{"compound": "Sr2CaPd4Sn3", "space_group": "P-4m2", "method": "DFT (r2SCAN)", "interband ε2 (0.5 eV)": 65, "interband ε2 (0.75 eV)": 46, "interband ε2 (1 eV)": 31, "interband ε2 (1.25 eV)": 21, "interband ε2 (1.5 eV)": 15, "interband ε2 (2 eV)": 8.4}
{"compound": "AcTiAsO2", "space_group": "Cmcm", "method": "DFT (r2SCAN)", "interband ε2 (3 eV)": 14, "interband ε2 (5 eV)": 4.8}
{"compound": "ZrMnSn", "space_group": "P63/mmc", "method": "DFT (r2SCAN)", "interband ε2 (3 eV)": 13, "interband ε2 (5 eV)": 10}
{"compound": "Mg2Cu", "space_group": "Fddd", "method": "DFT (r2SCAN)", "interband ε2 (0.5 eV)": 151, "interband ε2 (0.75 eV)": 91, "interband ε2 (1 eV)": 56, "interband ε2 (1.25 eV)": 52, "interband ε2 (1.5 eV)": 33, "interband ε2 (2 eV)": 11}
{"compound": "ScSe", "space_group": "P-6m2", "method": "DFT (r2SCAN)", "interband ε2 (0.5 eV)": 0.29, "interband ε2 (0.75 eV)": 2.5, "interband ε2 (1 eV)": 4.4, "interband ε2 (1.25 eV)": 8.3, "interband ε2 (1.5 eV)": 12, "interband ε2 (2 eV)": 7.9}
{"compound": "ScMg6Ag", "space_group": "P-6m2", "method": "DFT (r2SCAN)", "interband ε2 (0.5 eV)": 199, "interband ε2 (0.75 eV)": 87, "interband ε2 (1 eV)": 52, "interband ε2 (1.25 eV)": 32, "interband ε2 (1.5 eV)": 27, "interband ε2 (2 eV)": 17}
{"compound": "ScIr2Sn2", "space_group": "Pmmn", "method": "DFT (r2SCAN)", "interband ε2 (0.5 eV)": 24, "interband ε2 (0.75 eV)": 25, "interband ε2 (1 eV)": 21, "interband ε2 (1.25 eV)": 21, "interband ε2 (1.5 eV)": 21, "interband ε2 (2 eV)": 17}
{"compound": "Mg3Ni4As4", "space_group": "Immm", "method": "DFT (r2SCAN)", "interband ε2 (0.5 eV)": 27, "interband ε2 (0.75 eV)": 24, "interband ε2 (1 eV)": 18, "interband ε2 (1.25 eV)": 17, "interband ε2 (1.5 eV)": 19, "interband ε2 (2 eV)": 14}